DFT results

crystal	theory	remark	result
amorphous lead bismuth barium tellurium oxide (Bi/(Pb+Bi+Ba+Te) = 0.2, Te/(Pb+Bi+Ba+Te) = 0.2, Ba/(Pb+Bi+Ba+Te) = 0.1)	r2SCAN+rVV10	a learned potential made the glass; this method failed its lab check; its conductivities tend to be low	Allen-Feldman thermal conductivity (100 K) 0.197 W/(m K); Allen-Feldman thermal conductivity (150 K) 0.239 W/(m K); Allen-Feldman thermal conductivity (200 K) 0.269 W/(m K); Allen-Feldman thermal conductivity (250 K) 0.289 W/(m K); Allen-Feldman thermal conductivity (400 K) 0.319 W/(m K); Allen-Feldman thermal conductivity (500 K) 0.328 W/(m K)
amorphous Se-Sb (21 at.% Sb, balance Se)	r2SCAN+rVV10	a learned potential made the glass; this method failed its lab check; its conductivities tend to be low	Allen-Feldman thermal conductivity (100 K) 0.134 W/(m K); Allen-Feldman thermal conductivity (150 K) 0.140 W/(m K); Allen-Feldman thermal conductivity (200 K) 0.142 W/(m K); Allen-Feldman thermal conductivity (250 K) 0.144 W/(m K); Allen-Feldman thermal conductivity (400 K) 0.145 W/(m K); Allen-Feldman thermal conductivity (500 K) 0.145 W/(m K)
amorphous Se-In-S (16 at.% In and 11 at.% S, balance Se)	r2SCAN+rVV10	a learned potential made the glass; this method failed its lab check; its conductivities tend to be low	Allen-Feldman thermal conductivity (600 K) 0.152 W/(m K)
amorphous Zr67Sc21Hf12 oxynitride with 49% N	r2SCAN+rVV10	a learned potential made the glass; this method failed its lab check; its conductivities tend to be low	Allen-Feldman thermal conductivity (600 K) 1.11 W/(m K)
amorphous Zr72Si21Al7 oxide	r2SCAN+rVV10	a learned potential made the glass; this method failed its lab check; its conductivities tend to be low	Allen-Feldman thermal conductivity (100 K) 0.462 W/(m K); Allen-Feldman thermal conductivity (150 K) 0.656 W/(m K); Allen-Feldman thermal conductivity (200 K) 0.794 W/(m K); Allen-Feldman thermal conductivity (250 K) 0.892 W/(m K); Allen-Feldman thermal conductivity (400 K) 1.05 W/(m K); Allen-Feldman thermal conductivity (500 K) 1.10 W/(m K)
amorphous SiYON (31.6 at.% Si, 6.9 at.% Y, 37.5 at.% O and 24 at.% N)	r2SCAN+rVV10	a learned potential made the glass; this method failed its lab check; its conductivities tend to be low	Allen-Feldman thermal conductivity (100 K) 0.399 W/(m K); Allen-Feldman thermal conductivity (150 K) 0.586 W/(m K); Allen-Feldman thermal conductivity (200 K) 0.723 W/(m K); Allen-Feldman thermal conductivity (250 K) 0.826 W/(m K); Allen-Feldman thermal conductivity (400 K) 1.01 W/(m K); Allen-Feldman thermal conductivity (500 K) 1.08 W/(m K)
amorphous Al-B-O (cation ratio Al:B = 71:29)	r2SCAN+rVV10	a learned potential made the glass; this method failed its lab check; its conductivities tend to be low	Allen-Feldman thermal conductivity (100 K) 0.485 W/(m K); Allen-Feldman thermal conductivity (150 K) 0.755 W/(m K); Allen-Feldman thermal conductivity (200 K) 0.963 W/(m K); Allen-Feldman thermal conductivity (250 K) 1.12 W/(m K); Allen-Feldman thermal conductivity (400 K) 1.38 W/(m K); Allen-Feldman thermal conductivity (500 K) 1.47 W/(m K)
amorphous Se-In-As (16 at.% In and 7 at.% As, balance Se)	r2SCAN+rVV10	a learned potential made the glass; this method failed its lab check; its conductivities tend to be low	Allen-Feldman thermal conductivity (600 K) 0.154 W/(m K)
amorphous silicon magnesium strontium oxide (Mg/(Si+Mg+Sr) = 0.31, Sr/(Si+Mg+Sr) = 0.16)	r2SCAN+rVV10	a learned potential made the glass; this method failed its lab check; its conductivities tend to be low	Allen-Feldman thermal conductivity (100 K) 0.423 W/(m K); Allen-Feldman thermal conductivity (150 K) 0.588 W/(m K); Allen-Feldman thermal conductivity (200 K) 0.699 W/(m K); Allen-Feldman thermal conductivity (250 K) 0.776 W/(m K); Allen-Feldman thermal conductivity (400 K) 0.907 W/(m K); Allen-Feldman thermal conductivity (500 K) 0.951 W/(m K)
amorphous C80H20 at 2.310 g/cm³	r2SCAN+rVV10	a learned potential made the glass; this method failed its lab check; its conductivities tend to be low	Allen-Feldman thermal conductivity (100 K) 0.404 W/(m K); Allen-Feldman thermal conductivity (150 K) 0.722 W/(m K); Allen-Feldman thermal conductivity (200 K) 1.03 W/(m K); Allen-Feldman thermal conductivity (250 K) 1.31 W/(m K); Allen-Feldman thermal conductivity (400 K) 1.90 W/(m K); Allen-Feldman thermal conductivity (500 K) 2.14 W/(m K)
amorphous indium aluminum silicon tin oxide (Al/(In+Al+Si+Sn) = 0.2, Si/(In+Al+Si+Sn) = 0.06, Sn/(In+Al+Si+Sn) = 0.06)	r2SCAN+rVV10	a learned potential made the glass; this method failed its lab check; its conductivities tend to be low	Allen-Feldman thermal conductivity (600 K) 0.856 W/(m K)
amorphous zirconium zinc hafnium tantalum oxide (Zn/(Zr+Zn+Hf+Ta) = 0.3, Hf/(Zr+Zn+Hf+Ta) = 0.14, Ta/(Zr+Zn+Hf+Ta) = 0.1)	r2SCAN+rVV10	a learned potential made the glass; this method failed its lab check; its conductivities tend to be low	Allen-Feldman thermal conductivity (100 K) 0.452 W/(m K); Allen-Feldman thermal conductivity (150 K) 0.631 W/(m K); Allen-Feldman thermal conductivity (200 K) 0.761 W/(m K); Allen-Feldman thermal conductivity (250 K) 0.851 W/(m K); Allen-Feldman thermal conductivity (400 K) 0.993 W/(m K); Allen-Feldman thermal conductivity (500 K) 1.04 W/(m K)
amorphous hafnium lanthanum silicon oxide (La/(Hf+La+Si) = 0.17, Si/(Hf+La+Si) = 0.09)	r2SCAN+rVV10	a learned potential made the glass; this method failed its lab check; its conductivities tend to be low	Allen-Feldman thermal conductivity (600 K) 0.904 W/(m K)
amorphous Se-As-Sb-Te (21 at.% As, 16 at.% Sb and 13 at.% Te, balance Se)	r2SCAN+rVV10	a learned potential made the glass; this method failed its lab check; its conductivities tend to be low	Allen-Feldman thermal conductivity (100 K) 0.136 W/(m K); Allen-Feldman thermal conductivity (150 K) 0.143 W/(m K); Allen-Feldman thermal conductivity (200 K) 0.146 W/(m K); Allen-Feldman thermal conductivity (250 K) 0.147 W/(m K); Allen-Feldman thermal conductivity (400 K) 0.149 W/(m K); Allen-Feldman thermal conductivity (500 K) 0.149 W/(m K)
amorphous zirconium tantalum hafnium oxide (Ta/(Zr+Ta+Hf) = 0.29, Hf/(Zr+Ta+Hf) = 0.06)	r2SCAN+rVV10	a learned potential made the glass; this method failed its lab check; its conductivities tend to be low	Allen-Feldman thermal conductivity (600 K) 1.06 W/(m K)
amorphous hafnium lutetium oxide (Hf0.83Lu0.17O1.915)	r2SCAN+rVV10	a learned potential made the glass; this method failed its lab check; its conductivities tend to be low	Allen-Feldman thermal conductivity (600 K) 0.949 W/(m K)